Computed values

compound  symmetry  functional  result
CrMoSe2S2  P-6m2  r²SCAN+rVV10  root-mean-square displacement of sulfur along the c axis at 298 K 0.083 Å; r.m.s. amplitude of thermal vibration of S transverse to the c-axis at T = 298 K 0.075 Å
orthorhombic GdF3  -  DFT (r2SCAN)  rms displacement of Gd along the a axis at 298 K 0.065 Å; √⟨u_b²⟩ of Gd at 298 K 0.062 Å; root-mean-square displacement of gadolinium along the c axis at 298 K 0.070 Å; rms displacement of F along the a axis at 298 K 0.091 Å; √⟨u_b²⟩ of F at 298 K 0.093 Å; root-mean-square displacement of fluorine along the c axis at 298 K 0.096 Å
SnInCuSe4  I-4, no. 82  r²SCAN+rVV10  root-mean-square displacement of selenium along the c axis at 298 K 0.119 Å; r.m.s. amplitude of thermal vibration of Se transverse to the c-axis at T = 298 K 0.115 Å
pseudowollastonite-type SrSiO3  -  DFT (r2SCAN)  rms displacement of O along the a axis at 298 K 0.096 Å; √⟨u_b²⟩ of O at 298 K 0.097 Å; root-mean-square displacement of oxygen along the c axis at 298 K 0.091 Å
hexagonal PrO3H3  -  DFT (r2SCAN)  root-mean-square displacement of praseodymium along the c axis at 298 K 0.072 Å; r.m.s. amplitude of thermal vibration of Pr transverse to the c-axis at T = 298 K 0.083 Å; root-mean-square displacement of oxygen along the c axis at 298 K 0.108 Å; r.m.s. amplitude of thermal vibration of O transverse to the c-axis at T = 298 K 0.102 Å; root-mean-square displacement of hydrogen along the c axis at 298 K 0.257 Å; r.m.s. amplitude of thermal vibration of H transverse to the c-axis at T = 298 K 0.165 Å
Al2ZnGeN4  I-42m, no. 121  DFT (r2SCAN)  root-mean-square displacement of zinc along the c axis at 298 K 0.069 Å; r.m.s. amplitude of thermal vibration of Zn transverse to the c-axis at T = 298 K 0.065 Å; root-mean-square displacement of aluminum along the c axis at 298 K 0.058 Å; r.m.s. amplitude of thermal vibration of Al transverse to the c-axis at T = 298 K 0.057 Å; root-mean-square displacement of germanium along the c axis at 298 K 0.052 Å; r.m.s. amplitude of thermal vibration of Ge transverse to the c-axis at T = 298 K 0.053 Å
CsNa3P4O12·4H2O  Imm2, no. 44  DFT (r2SCAN)  rms displacement of Cs along the a axis at 298 K 0.246 Å; √⟨u_b²⟩ of Cs at 298 K 0.176 Å; root-mean-square displacement of cesium along the c axis at 298 K 0.129 Å; rms displacement of Na along the a axis at 298 K 0.122 Å; √⟨u_b²⟩ of Na at 298 K 0.119 Å; root-mean-square displacement of sodium along the c axis at 298 K 0.139 Å
MnP-type NiSi  -  DFT (r2SCAN)  rms displacement of Ni along the a axis at 298 K 0.061 Å; √⟨u_b²⟩ of Ni at 298 K 0.070 Å; root-mean-square displacement of nickel along the c axis at 298 K 0.062 Å; rms displacement of Si along the a axis at 298 K 0.067 Å; √⟨u_b²⟩ of Si at 298 K 0.066 Å; root-mean-square displacement of silicon along the c axis at 298 K 0.070 Å
Zn2MnP2O8  P2_1/c, no. 14  r²SCAN+U  rms displacement of Zn along the a axis at 298 K 0.099 Å; √⟨u_b²⟩ of Zn at 298 K 0.090 Å; root-mean-square displacement of zinc along the c axis at 298 K 0.096 Å; rms displacement of Mn along the a axis at 298 K 0.092 Å; √⟨u_b²⟩ of Mn at 298 K 0.084 Å; root-mean-square displacement of manganese along the c axis at 298 K 0.092 Å
PtPdSr2O6  R-3, no. 148  DFT (r2SCAN)  root-mean-square displacement of strontium along the c axis at 298 K 0.086 Å; r.m.s. amplitude of thermal vibration of Sr transverse to the c-axis at T = 298 K 0.080 Å; root-mean-square displacement of palladium along the c axis at 298 K 0.056 Å; r.m.s. amplitude of thermal vibration of Pd transverse to the c-axis at T = 298 K 0.056 Å; root-mean-square displacement of platinum along the c axis at 298 K 0.055 Å; r.m.s. amplitude of thermal vibration of Pt transverse to the c-axis at T = 298 K 0.055 Å
ZnLuPO  R-3m, no. 166  DFT (r2SCAN)  root-mean-square displacement of lutetium along the c axis at 298 K 0.068 Å; r.m.s. amplitude of thermal vibration of Lu transverse to the c-axis at T = 298 K 0.069 Å; root-mean-square displacement of zinc along the c axis at 298 K 0.102 Å; r.m.s. amplitude of thermal vibration of Zn transverse to the c-axis at T = 298 K 0.087 Å; root-mean-square displacement of phosphorus along the c axis at 298 K 0.077 Å; r.m.s. amplitude of thermal vibration of P transverse to the c-axis at T = 298 K 0.077 Å
HNO3XeF2  Pnma, no. 62  r²SCAN+rVV10  rms displacement of H along the a axis at 298 K 0.186 Å; √⟨u_b²⟩ of H at 298 K 0.246 Å; root-mean-square displacement of hydrogen along the c axis at 298 K 0.203 Å; rms displacement of O along the a axis at 298 K 0.161 Å; √⟨u_b²⟩ of O at 298 K 0.238 Å; root-mean-square displacement of oxygen along the c axis at 298 K 0.187 Å
Cs3SbS4  Pnma, no. 62  r²SCAN+rVV10  rms displacement of S along the a axis at 298 K 0.161 Å; √⟨u_b²⟩ of S at 298 K 0.177 Å; root-mean-square displacement of sulfur along the c axis at 298 K 0.166 Å
YAsP4  P21/m  DFT (r2SCAN)  rms displacement of P along the a axis at 298 K 0.086 Å; √⟨u_b²⟩ of P at 298 K 0.083 Å; root-mean-square displacement of phosphorus along the c axis at 298 K 0.081 Å
NaSmGeO4  Pnma  DFT (r2SCAN)  rms displacement of Na along the a axis at 298 K 0.120 Å; √⟨u_b²⟩ of Na at 298 K 0.110 Å; root-mean-square displacement of sodium along the c axis at 298 K 0.106 Å; rms displacement of Sm along the a axis at 298 K 0.071 Å; √⟨u_b²⟩ of Sm at 298 K 0.072 Å; root-mean-square displacement of samarium along the c axis at 298 K 0.077 Å
VMn2S4  P-1, no. 2  DFT (r2SCAN)  rms displacement of S along the a axis at 298 K 0.090 Å; √⟨u_b²⟩ of S at 298 K 0.083 Å; root-mean-square displacement of sulfur along the c axis at 298 K 0.086 Å